First-principles data

Crystal; Symmetry; Case; Method; Remark; Result
Pb2ZrO2Se2; I4/mmm, no. 139; -; SOGGA; -; hole mass (harmonic mean over directions) 0.256 m_e
tetragonal scheelite lutetium niobate; -; +2.4% (001) biaxial strain; SCAN; doubtful; hole mass (harmonic mean over directions) 2.150 m_e
rubidium sodium zinc telluride (RbNaZnTe2); C2/c, no. 15; -; r2SCAN; -; hole mass (harmonic mean over directions) 0.907 m_e
KSbCl4; C2/m, no. 12; -; r²SCAN+D3(BJ); -; "hole mass (harmonic mean over directions) 1.456 m_e; shear modulus (Hill average) 9.01 GPa; Young's modulus (Hill average) 22.92 GPa; Poisson's ratio (Hill average) 0.271"
gallium selenide (GaSe2); P1, no. 1; +2.4% uniaxial deformation along [100], cell otherwise fixed; SCAN; doubtful; hole mass (harmonic mean over directions) 1.396 m_e
CuC2N3; Pnma; +2% biaxial strain in the (001) plane; r2SCAN; doubtful; hole mass (harmonic mean over directions) 2.232 m_e
zinc selenate; I41/a, no. 88; in the ZnMoO4 lattice; r2SCAN; -; hole mass (harmonic mean over directions) 2.716 m_e
zinc aluminum selenide; R-3m, no. 166; +3% biaxial strain parallel to (0001), zero out-of-plane strain; r²SCAN-L; -; hole mass (harmonic mean over directions) 0.839 m_e